1. HfO2 (Pca21), Y on Hf's site next to a vacancy of O, charge +2, spin 1/2, on the O site with 3 Hf at a mean 2.10 Å, about C1 symmetry, nucleus: Hf with 7 O at 2.08 to 2.23 Å, 2.11 Å from the atom with the most spin: r²SCAN on HSE06 geometries (remark: the electron may be partly the host's own; the isotropic part lacks core polarization) isotropic component of the ¹⁷⁷Hf hyperfine tensor -16.2 MHz, ¹⁷⁷Hf dipolar HFC A_dip (A∥ = A_iso + 2A_dip) -0.40 MHz